FLaO4Te (C2/m, monoclinic) by AM05 => calculated maximum bandgap in the neighbourhood of the Fermi energy 3.267 eV, calculated ε(lowest unoccupied) − ε(highest occupied) 3.267 eV
CdO5Zn4 (Imm2, orthorhombic), arsenic substituting for oxygen (As_O) (next to 2 Cd and 2 Zn), 1/15 substitution by HSE06 => calculated maximum bandgap in the neighbourhood of the Fermi energy 0.987 eV, calculated ε(lowest unoccupied) − ε(highest occupied) 0.987 eV
Ba3ZnN2O (P4/mmm), P substituting for N, 1 in 8 by GW (G0W0@r²SCAN) => calculated maximum bandgap in the neighbourhood of the Fermi energy 1.086 eV, calculated ε(lowest unoccupied) − ε(highest occupied) 1.086 eV
AcHBrI (R3m), Cl substituting for Br, 1 in 7 by DD-r²SCANH => calculated maximum bandgap in the neighbourhood of the Fermi energy 5.652 eV, calculated ε(lowest unoccupied) − ε(highest occupied) 5.652 eV
Ga3Al3P5As (P2), neutral As-on-P antisite (site 3 of 3), 24-atom cell by HSE06 => calculated maximum bandgap in the neighbourhood of the Fermi energy 2.060 eV, calculated ε(lowest unoccupied) − ε(highest occupied) 2.060 eV
CaO4Ru (I4_1, tetragonal), neutral native oxygen interstitial (O_i), 24-atom host supercell by r2SCAN => calculated maximum bandgap in the neighbourhood of the Fermi energy 0.275 eV, calculated ε(lowest unoccupied) − ε(highest occupied) 0.275 eV
Ag3SbSe3 (R-3, rhombohedral), phosphorus substituting for antimony (P_Sb), 1/4 substitution by LDA => calculated maximum bandgap in the neighbourhood of the Fermi energy 0.392 eV, calculated ε(lowest unoccupied) − ε(highest occupied) 0.392 eV
tetragonal zircon BiVO4 (I41/amd), Ir substituting for Bi, 1 in 6 by mBEEF => calculated maximum bandgap in the neighbourhood of the Fermi energy 1.718 eV, calculated ε(lowest unoccupied) − ε(highest occupied) 1.718 eV